Calculated properties

According to r²SCAN+D3(BJ), β-As2Te3 in R-3m (-4.5% uniaxial strain along [0001], other dimensions held) has an E_strained − E_unstrained of 7.714 meV/atom and a uniaxial stress (tension positive) of -2.172 GPa.

According to r²SCAN+rVV10, Ga2AlNP2 in I-4m2 (-3% uniaxial strain along [001]) has an E_strained − E_unstrained of 5.005 meV/atom and a uniaxial stress (tension positive) of -2.986 GPa.

According to PBEsol, SrLi2SiTe4 in I-42m (+1.6% biaxial strain in the (001) plane) has an E_strained − E_unstrained of 2.412 meV/atom and an average in-plane stress (tensile positive) of 0.821 GPa.

At the PET-OMAD-S+D3(BJ) (machine-learned potential) level, Sn3S2Se4 in P-3m1 (+3% biaxial strain in the (0001) plane) (remark: doubtful: it relaxed to a cell whose proportions differ from the given one's by over 8%) shows an E_strained − E_unstrained of 11.66 meV/atom and an average in-plane stress (tensile positive) of 2.601 GPa.

According to MACE-MPA-0+D3(BJ) (machine-learned potential), tellurantimony (antimony tritelluride) (+1.2% shear strain between [1-100] and [11-20]) has an E_strained − E_unstrained of 0.317 meV/atom and a shear stress σ_s of 0.269 GPa.

According to SevenNet-0 (machine-learned potential), Ga2Al3P4As in Imm2 (-2.4% biaxial strain in the (010) plane) has an E_strained − E_unstrained of 10.31 meV/atom and an average in-plane stress (tensile positive) of -3.245 GPa.

At the LDA level, rhombohedral bismuth(III) telluride (+3% uniaxial strain along [11-20]) shows an E_strained − E_unstrained of 4.329 meV/atom and a uniaxial stress (tension positive) of 1.394 GPa.

According to r²SCAN+SOC, HgZn4S5 in I-4 (+1.6% biaxial strain in the (001) plane) has an E_strained − E_unstrained of 2.647 meV/atom and an average in-plane stress (tensile positive) of 1.268 GPa.

At the PET-OMat-S (machine-learned potential) level, In2AlBN4 in I-4 (+1% uniaxial strain along [110]) shows an E_strained − E_unstrained of 0.949 meV/atom and a uniaxial stress (tension positive) of 2.566 GPa.

At the PBEsol level, GaAlSSe2 in Cc (-1.5% biaxial strain in the (001) plane) shows an E_strained − E_unstrained of 2.816 meV/atom and an average in-plane stress (tensile positive) of -1.343 GPa.

At the PBEsol level, Cd2STe in P-4m2 (+2.4% uniaxial strain along [100]) shows an E_strained − E_unstrained of 2.240 meV/atom and a uniaxial stress (tension positive) of 1.055 GPa.

According to r2SCAN, BaB2PbO6 in R-3 (+3% biaxial strain in the (10-10) plane) has an E_strained − E_unstrained of 10.63 meV/atom and an average in-plane stress (tensile positive) of 4.059 GPa.

According to r2SCAN, MgBi2HfO6 in R3 (+4.5% shear strain between [11-20] and [0001]) has an E_strained − E_unstrained of 3.004 meV/atom and a shear stress σ_s of 1.557 GPa.

At the LDA level, In4GaSb5 in Imm2 (-2.4% biaxial strain in the (001) plane) shows an E_strained − E_unstrained of 8.361 meV/atom and an average in-plane stress (tensile positive) of -1.776 GPa.

According to PET-OMat-S (machine-learned potential), Ca2MgPAs in Cmc21 (+2.4% biaxial strain in the (010) plane) has an E_strained − E_unstrained of 7.918 meV/atom and an average in-plane stress (tensile positive) of 2.066 GPa.

At the r2SCAN level, Y6MoO12 in R-3 (-1.5% uniaxial strain along [11-20]) shows an E_strained − E_unstrained of 1.671 meV/atom and a uniaxial stress (tension positive) of -2.672 GPa.

According to r²SCAN+SOC, Cs2PtF4Cl2 in I4/mmm (-1% uniaxial strain along [001]) has an E_strained − E_unstrained of 0.140 meV/atom and a uniaxial stress (tension positive) of -0.199 GPa.

At the HSE06 level, SC16 gallium(III) arsenide (+2% uniaxial strain along [001]) shows an E_strained − E_unstrained of 3.036 meV/atom and a uniaxial stress (tension positive) of 2.319 GPa.

At the PBEsol level, CdBe3S3Se in Pmm2 (+3% uniaxial strain along [100]) shows an E_strained − E_unstrained of 5.156 meV/atom and a uniaxial stress (tension positive) of 3.249 GPa.

According to r2SCAN, cubic dicalcium stannide in Fm-3m (-1% uniaxial strain along [001]) has an E_strained − E_unstrained of 0.761 meV/atom and a uniaxial stress (tension positive) of -0.644 GPa.

At the r2SCAN level, BaSr2CaTe4 in P2/m (+1% biaxial strain in the (100) plane) shows an E_strained − E_unstrained of 1.366 meV/atom and an average in-plane stress (tensile positive) of 0.569 GPa.

According to PET-MAD-S 1.6 (machine-learned potential), Al4CO4 in Cmc21 (+2% uniaxial strain along [010]) has an E_strained − E_unstrained of 1.929 meV/atom and a uniaxial stress (tension positive) of 2.535 GPa.

According to r2SCAN, BaLaAgS3 in Cmcm (-1.5% uniaxial strain along [001]) has an E_strained − E_unstrained of 1.411 meV/atom and a uniaxial stress (tension positive) of -1.150 GPa.

According to PBEsol, SnPb4SeTe4 in C2/m (+2% uniaxial strain along [001]) has an E_strained − E_unstrained of 1.667 meV/atom and a uniaxial stress (tension positive) of 0.851 GPa.